Measurements on SiO2 (amorphous) find an ionisation energy of 9.4 eV. With HSE06@PBE, we obtain for the (110) face of orthorhombic tridymite (silicon dioxide) in C2221 (slab thickness = 4.4 Å) a valence band maximum below the vacuum level of 9.74 eV. As measured, the (110) surface of GaSb (F-43m) has an ionisation energy of 4.76 eV (single crystal, (110) face, photoelectric threshold). With LAK, we obtain for the (110) surface of zinc-blende GaSb in F-43m (4.3 Å film) a valence band maximum below the vacuum level of 4.90 eV.